DFT results

With r2SCAN+rVV10, we obtain for InSbSe3 in Cmc21 a density of 5.87 g/cm³, an energy above competing phases of 22 meV/atom and a cohesive energy of 3.16 eV/atom. Measurements on InSbSe3 (α, orthorhombic) find a density of 6.07 g/cm³.

With r2SCAN+rVV10, we obtain for ZnInPSe in R3m a density of 4.99 g/cm³, an energy above competing phases of 19 meV/atom and a cohesive energy of 3.21 eV/atom.

Calculations on AlV<sub>4</sub>Te<sub>8</sub> in F-43m with r2SCAN+rVV10 yield a density of 6.08 g/cm³, an energy above competing phases of 20 meV/atom and a cohesive energy of 3.89 eV/atom.

With r²SCAN, we obtain for BaAg2Al3 in P6/mmm a density of 5.59 g/cm³, an energy above competing phases of 31 meV/atom, a cohesive energy of 3.35 eV/atom and a states at Fermi level of 0.32 per eV per atom.

With r²SCAN, we obtain for LaSi<sub>2</sub> in P6/mmm a density of 4.98 g/cm³, an energy above competing phases of 33 meV/atom, a cohesive energy of 5.09 eV/atom and a states at Fermi level of 0.69 per eV per atom. In experiments on LaSi2 (tetragonal, ThSi2 type, I41/amd), the density is 5 g/cm³.

Calculations on ordered Mg<sub>0.75</sub>Zn<sub>0.25</sub>Au in Im-3m with r²SCAN yield a density of 11.34 g/cm³, an energy above competing phases of 9 meV/atom, a cohesive energy of 3.05 eV/atom and a states at Fermi level of 0.26 per eV per atom.

With r²SCAN, we obtain for ScNbC<sub>2</sub> in R-3m a density of 5.71 g/cm³, an energy above competing phases of -39 meV/atom, a cohesive energy of 7.17 eV/atom and a states at Fermi level of 0.13 per eV per atom.

With r2SCAN+rVV10, we obtain for BaIn<sub>2</sub>Te<sub>2</sub>S<sub>2</sub> in Cccm a density of 4.88 g/cm³, an energy above competing phases of 46 meV/atom and a cohesive energy of 3.77 eV/atom.